DFT results

Crystal	Symmetry	Theory	Result
AlLiPtTi	F-43m	r2SCAN meta-GGA	average electron effective mass 0.72 m_0
CuLi2	P4/mmm	r2SCAN meta-GGA	electronic DOS in a window of about ±0.2 eV centered on the Fermi energy 0.332 states/eV per atom; polarization-averaged intraband plasma energy 7.010 eV; in-plane Drude plasma frequency 7.635 eV; ωp ∥ c 5.555 eV; ρ0λ averaged over transport directions 9.351 10⁻¹⁶ Ω m²; product of resistivity and electron mean free path in the ab plane 8.100 10⁻¹⁶ Ω m²